Simulation summary

- non-crystalline In–Ga–Zn oxide with [In]:[Ga]:[Zn] = 2:1:3, O atom (bonded to 3 In and 2 Zn; to 3 In and 1 Zn without the defect; 2.75 Å from the defect) at an O vacancy (charge 0; the missing O was bonded to 2 In and 2 Zn; nearest metals Zn at 1.4 Å, In at 1.8 Å, Zn at 1.9 Å, In at 2.5 Å and In at 3.5 Å): DFT (r2SCAN) (remark: such values missed their lab check; a learned potential made the glass) ¹⁷O C_Q 2.19 MHz, η (EFG) 0.32
- amorphous In-Ga oxide (In:Ga = 3:1), O atom (bonded to 2 In and 1 Ga; 3.57 Å from the defect) at an O vacancy (charge +2; the missing O was bonded to 3 In and 1 Ga; nearest metals In at 1.9 Å, In at 2.2 Å, Ga at 2.4 Å, In at 2.6 Å and In at 3.3 Å): HSE06 on r2SCAN geometries (remark: such values missed their lab check; a learned potential made the glass) ¹⁷O C_Q 4.15 MHz
- amorphous InGaZnO4 of low density (5.24 g/cm³), O atom (bonded to 2 In, 1 Ga and 1 Zn; 3.09 Å from the defect) at an O vacancy with one H 3.9 Å away (charge -1; as H on metal; the missing O was bonded to 2 In and 1 Ga; the metals nearest to the vacant site are In at 1.6 Å, In at 2.0 Å, In at 2.9 Å, In at 3.5 Å and Ga at 3.5 Å): HSE06 on r2SCAN geometries (remark: such values missed their lab check; a learned potential made the glass; metals trap two of the electrons, and in HSE06 such forms are almost never as stable as charge +1) ¹⁷O C_Q 2.00 MHz
- non-crystalline In–Ga–Zn oxide with [In]:[Ga]:[Zn] = 2:3:1, O atom (bonded to 1 Ga and 3 Zn; 3.12 Å from the defect) at an O vacancy holding one H (charge +1; as H on metal; the missing O was bonded to 2 Ga and 1 Zn; nearest metals Ga at 1.7 Å, Ga at 1.7 Å, Zn at 2.6 Å, Ga at 3.5 Å and Zn at 3.5 Å): LAK on r2SCAN geometries (remark: such values missed their lab check; a learned potential made the glass; includes a lasting rearrangement of the glass) ¹⁷O C_Q 2.40 MHz
- non-crystalline In–Ga–Zn oxide with [In]:[Ga]:[Zn] = 1:4:1, O atom (bonded to 1 In, 2 Ga and 1 Zn at 1.84 to 2.24 Å), defect-free, quenched sample 4: DFT (r2SCAN) (remark: such values missed their lab check; a learned potential made the glass) ¹⁷O C_Q 3.04 MHz, η (EFG) 0.62
- amorphous InGaO_x (In/Ga = 2/1), O atom (of a hydroxyl; neighbours In at 2.15 Å (which has 5 O), In at 2.38 Å (4 O); H at 0.968 Å; 0.97 Å from the defect) at interstitial H (charge -1; as a hydroxyl; nearest metals In at 2.8 Å, In at 2.8 Å, In at 3.0 Å, In at 3.0 Å and In at 3.2 Å): HSE06 on r2SCAN geometries (remark: such values missed their lab check; a learned potential made the glass; metals trap two of the electrons, and in HSE06 such forms are almost never as stable as charge +1; includes a lasting rearrangement of the glass) ¹⁷O C_Q -6.55 MHz, η (EFG) 0.51
- non-crystalline In–Ga–Zn oxide with [In]:[Ga]:[Zn] = 3:2:1, O atom (bonded to 2 In and 1 Zn; to 3 In and 1 Zn without the defect; 3.74 Å from the defect) at an O vacancy (charge 0; the missing O was bonded to 1 In, 1 Ga and 1 Zn; nearest metals In at 1.8 Å, Ga at 2.5 Å, Zn at 2.6 Å, Zn at 2.7 Å and In at 3.3 Å): LAK on r2SCAN geometries (remark: such values missed their lab check; a learned potential made the glass; it may ionize in a larger cell) ¹⁷O C_Q 2.68 MHz
- amorphous GaZnO_x (Ga/Zn = 1/2), O atom (bonded to 2 Ga and 1 Zn at 1.83 to 1.96 Å), defect-free, quenched sample 4: HSE06 on r2SCAN geometries (remark: such values missed their lab check; a learned potential made the glass) ¹⁷O C_Q 5.78 MHz
- amorphous Ga₂O₃ (a-Ga₂O₃), O atom (bonded to 3 Ga; 3.44 Å from the defect) at an O vacancy (charge +2; the missing O was bonded to 3 Ga; nearest metals Ga at 1.6 Å, Ga at 2.5 Å, Ga at 2.7 Å, Ga at 3.2 Å and Ga at 3.3 Å): DFT (r2SCAN) (remark: such values missed their lab check; a learned potential made the glass) ¹⁷O C_Q 7.00 MHz, η (EFG) 0.32
- amorphous Ga-Zn oxide (Ga:Zn = 1:1), O atom (bonded to 1 Ga and 2 Zn at 1.81 to 1.91 Å), defect-free, quenched sample 8: HSE06 on r2SCAN geometries (remark: such values missed their lab check; a learned potential made the glass) ¹⁷O C_Q 5.04 MHz
- amorphous GaZnO_x (Ga/Zn = 5/1), O atom (bonded to 3 Ga at 1.86 to 2.09 Å), defect-free, quenched sample 8: DFT (r2SCAN) (remark: such values missed their lab check; a learned potential made the glass) ¹⁷O C_Q 4.78 MHz, η (EFG) 0.88
- non-crystalline In–Ga–Zn oxide with [In]:[Ga]:[Zn] = 1:3:6, O atom (bonded to 1 Ga and 3 Zn at 1.91 to 2.07 Å), defect-free, quenched sample 5: DFT (r2SCAN) (remark: such values missed their lab check; a learned potential made the glass) ¹⁷O C_Q -1.94 MHz, η (EFG) 0.46